## zirconium trisulfide in P2_1/m, #11, ε_biax = -3.6% in the (001) plane, all other strains zero
HSE06+D3(BJ) results
computed smallest direct gap: 1.588 eV
lab value: unstrained ZrS3 (ZrSe3 type, P21/m): smallest direct gap 2.57 eV (single crystal, E perpendicular to b, optical absorption)

## As4BeGe2Zn in I-4, #82, ε_[110] = +0.5%, uniaxial
DFT (PBEsol) results
computed smallest direct gap: 0.737 eV

## AlB4N5 in I-4
rSCAN results
computed smallest direct gap: 5.263 eV

## Ge2Si in P3m1, -2.25% biaxial strain in the (0001) plane
HSEsol results
computed smallest direct gap: 1.710 eV

## sodium cadmium phosphate in I-4, #82, (100) biaxial strain, ε = -1.5%
HSE06 hybrid DFT results
computed smallest direct gap: 5.505 eV

## B3Ca4LaO10 in Cm, #8, P = 10 GPa
RS-DDH results
computed smallest direct gap: 7.861 eV

## scheelite-type yttrium orthovanadate
HSE06 hybrid DFT results
computed smallest direct gap: 4.377 eV
lab value: YVO4 (I41/amd): band gap 3.8 eV

## ordered Si0.5Ge0.5 in P4_322, #95, +2.4% uniaxial deformation along [001], cell otherwise fixed
HSE06 hybrid DFT results
computed smallest direct gap: 1.030 eV